Calculated properties

* Ba₂SnBi₂ (Cmc2₁, #36): r²SCAN+rVV10 volume 39.6 Å³ per atom
* Sr2NiIrZn6 (R-3m): r²SCAN colour CIELAB (L*) 71, colour CIELAB (a*) 0.00, colour CIELAB (b*) 0.00, colour CIELAB (C*) 0.00
* Sr₃NiScO₆ (C2/c, #15): r²SCAN+U magnetic moment 0.09 μB per atom
* YCu₂S₃ (C2/m, #12): r²SCAN electrons per atom (filled shells, Y 4d) 1.8, electrons per atom (filled shells, Cu 3d) 9.6, band centre from the Fermi level (filled shells, Cu 3d) -2.35 eV, electrons per atom (filled shells, S 3p) 4.8, band centre from the Fermi level (filled shells, S 3p) -3.27 eV
* CaPt2Zn3 (Cmcm): r²SCAN resistivity times mean free path along worst axis 38.0 ×10⁻¹⁶ Ω m²
* Rb₂KScF₆ (I4/m, #87): r²SCAN mean Bader charge (Rb) 0.91 e, mean Bader charge (K) 0.89 e, mean Bader charge (Sc) 2.23 e, mean Bader charge (F) -0.82 e
* RhPt₂Cu (R3̄m, #166): r²SCAN site moments (Rh) 0.56 μB, site moments (Pt) 0.17 μB, site moments (Cu) 0.04 μB
* YNiPdIn (F4̄3m, #216): r²SCAN interband ε2 (0.5 eV) 71, interband ε2 (0.75 eV) 63, interband ε2 (1 eV) 27, interband ε2 (1.25 eV) 14, interband ε2 (1.5 eV) 12, interband ε2 (2 eV) 13
* Cs₃Ac(PO₄)₂ (P2₁/m, #11): r²SCAN electrons per atom (filled shells, Cs 5p) 5.9, band centre from the valence band top (filled shells, Cs 5p) -6.60 eV, electrons per atom (filled shells, Ac 6d) 1.1, band centre from the valence band top (filled shells, Ac 6d) -3.43 eV, electrons per atom (filled shells, Ac 5f) 0.4, band centre from the valence band top (filled shells, Ac 5f) -2.71 eV
* ScZr₂Ga₂ (P4/mbm, #127): r²SCAN formation energy -0.62 eV per atom
* SrMg₂InGa (I4mm, #107): r²SCAN formation energy -0.38 eV per atom
* MnSe₂O₅ (C2/c, #15): r²SCAN+U electron effective mass 6.40 electron masses
* Mg5Rh2 (P63/mmc): r²SCAN interband ε2 (3 eV) 11, interband ε2 (5 eV) 3.4
* Ni₉Pt₂Ge (P4/mmm, #123): r²SCAN volume 11.6 Å³ per atom
* Ce₂Ni₃OsSi₄ (P4̄m2, #115): r²SCAN states at the Fermi level per eV per atom of its element (Ce 5d) 0.44, states at the Fermi level per eV per atom of its element (Ce 4f) 1.07, states at the Fermi level per eV per atom of its element (Ni 3d) 0.20, states at the Fermi level per eV per atom of its element (Os 5d) 0.29, states at the Fermi level per eV per atom of its element (Si 3p) 0.17
* Zr4Cu3As8 (P-4m2): r²SCAN wavelength (dip in reflectance) 440 nm, reflectance (dip in reflectance) 48 %